1. Te-doped polar orthorhombic HfO2 (Pca2₁) with Te on 3.12% of cation sites, fully relaxed (zero stress), one Hf31TeO64 SQS realization, single ferroelectric domain, Voigt axes 1 ∥ long lattice vector and 3 ∥ P counted from fluorite: HSE (remark: not checked against measurements) C44 99 GPa, C55 92 GPa, C66 131 GPa
2. cation–anion codoped Pca2₁ ZrO2 (Al on 6.25% of cation sites, F on 3.12% of anion sites), fully relaxed (zero stress), one Zr30Al2O62F2 SQS realization, single ferroelectric domain, Voigt axes 1 ∥ long lattice vector and 3 ∥ P counted from fluorite: HSE (remark: not checked against measurements) C44 78 GPa, C55 60 GPa, C66 101 GPa
3. polar orthorhombic (Pca21) Hf0.5Zr0.5O2, ε_biax = -2%, (101) film, one Hf16Zr16O64 SQS, monodomain, axes: 1 long, 3 along P (P = 0 in fluorite): DFT-LDA (remark: not checked against measurements) C44 97 GPa, C55 107 GPa, C66 150 GPa
4. polar orthorhombic (space group No. 29) HfO2 co-substituted with La (6.25% of cation sites) and Al (6.25% of cation sites) plus compensating O-site vacancies (3.12% of O sites), fully relaxed (zero stress), one Hf28La2Al2O62 SQS realization, single ferroelectric domain, Voigt axes 1 ∥ long lattice vector and 3 ∥ P counted from fluorite: r²SCAN (remark: not checked against measurements; the polar phase is strongly distorted) C44 66 GPa, C55 49 GPa, C66 80 GPa
5. ZrO2:(Gd,Nb) in the polar Pca2₁ phase, on 12.5% and 12.5% of cation sites respectively, fully relaxed (zero stress), one Zr24Gd4Nb4O64 SQS realization, single ferroelectric domain, Voigt axes 1 ∥ long lattice vector and 3 ∥ P counted from fluorite: DFT-LDA (remark: not checked against measurements) C44 80 GPa, C55 82 GPa, C66 120 GPa
6. anion-doped polar o-HfO2 with 6.25% of the anion sites occupied by N and 3.12% of the O sites vacant as charge compensation, zero stress, Hf32O58N4 supercell, single domain, axis 1 ∥ long axis, axis 3 ∥ P (fluorite reference): r2SCAN+rVV10 (remark: not checked against measurements) C44 82 GPa, C55 85 GPa, C66 114 GPa
7. anion-doped polar o-Hf0.5Zr0.5O2 with 3.12% of the anion sites occupied by N and 1.56% of the O sites vacant as charge compensation, ε_biax = 0%, (001) film, one Hf16Zr16O61N2 SQS, monodomain, axes: 1 long, 3 along P (P = 0 in fluorite): GGA-PBEsol (remark: not checked against measurements) C44 81 GPa, C55 84 GPa, C66 117 GPa
8. polar orthorhombic (Pca21) Hf0.5Zr0.5O2 with Er on 6.25% of the cation sites and compensating vacancies on 1.56% of the O sites, (001) film at 0% biaxial strain, one quasi-random Hf15Zr15Er2O63 cell, single domain, axis 1 the long one and 3 along the polarization as counted from fluorite: GGA-PBEsol (remark: not checked against measurements) C44 81 GPa, C55 78 GPa, C66 113 GPa
9. In-substituted polar orthorhombic HfO2 with In on 6.25% of cation sites and 1.56% of the O sites vacant to compensate it, ε_biax = -2%, (001) film, one Hf30In2O63 SQS, monodomain, axes: 1 long, 3 along P (P = 0 in fluorite): r²SCAN (remark: not checked against measurements) C44 94 GPa, C55 96 GPa, C66 138 GPa
10. polar orthorhombic Hf0.5Zr0.5O2 with both Ge substitution (3.12% of cation sites) and uncompensated O-site vacancies (1.56% of O sites), fully relaxed (zero stress), one Zr16Hf15GeO63 SQS realization, single ferroelectric domain, Voigt axes 1 ∥ long lattice vector and 3 ∥ P counted from fluorite: GGA-PBEsol (remark: not checked against measurements) C44 82 GPa, C55 82 GPa, C66 114 GPa
11. La-substituted polar orthorhombic Hf0.75Zr0.25O2 with La on 6.25% of cation sites and 1.56% of the O sites vacant to compensate it, fully relaxed (zero stress), one Hf23Zr7La2O63 SQS realization, single ferroelectric domain, Voigt axes 1 ∥ long lattice vector and 3 ∥ P counted from fluorite: DFT-LDA (remark: not checked against measurements) C44 88 GPa, C55 87 GPa, C66 120 GPa
12. Ce-doped polar orthorhombic ZrO2 (Pca2₁) with Ce on 6.25% of cation sites, ε_biax = +3%, (001) film, one Zr30Ce2O64 SQS, monodomain, axes: 1 long, 3 along P (P = 0 in fluorite): GGA-PBEsol (remark: not checked against measurements) C44 71 GPa, C55 43 GPa, C66 75 GPa
13. ferroelectric orthorhombic (Pca2_1) Hf0.5Zr0.5O2 with 1.56% uncompensated oxygen vacancies (per O site), ε_biax = +2%, (111) film, one Hf16Zr16O63 SQS, monodomain, axes: 1 long, 3 along P (P = 0 in fluorite): DFT-LDA (remark: not checked against measurements) C44 85 GPa, C55 81 GPa, C66 122 GPa
14. Pb-substituted polar orthorhombic Hf0.5Zr0.5O2 with Pb on 6.25% of cation sites and 3.12% of the O sites vacant to compensate it, fully relaxed (zero stress), one Hf15Zr15Pb2O62 SQS realization, single ferroelectric domain, Voigt axes 1 ∥ long lattice vector and 3 ∥ P counted from fluorite: DFT-LDA (remark: not checked against measurements) C44 85 GPa, C55 87 GPa, C66 111 GPa
15. ferroelectric orthorhombic (Pca2_1) Hf0.5Zr0.5O2 with 3.12% uncompensated oxygen vacancies (per O site), fully relaxed (zero stress), one Hf16Zr16O62 SQS realization, single ferroelectric domain, Voigt axes 1 ∥ long lattice vector and 3 ∥ P counted from fluorite: HSE (remark: not checked against measurements) C44 94 GPa, C55 88 GPa, C66 130 GPa
16. polar orthorhombic (space group No. 29) ZrO2 co-substituted with Gd (6.25% of cation sites) and Ce (3.12% of cation sites) plus compensating O-site vacancies (1.56% of O sites), fully relaxed (zero stress), one Zr29Gd2CeO63 SQS realization, single ferroelectric domain, Voigt axes 1 ∥ long lattice vector and 3 ∥ P counted from fluorite: r2SCAN+rVV10 (remark: not checked against measurements) C44 79 GPa, C55 75 GPa, C66 105 GPa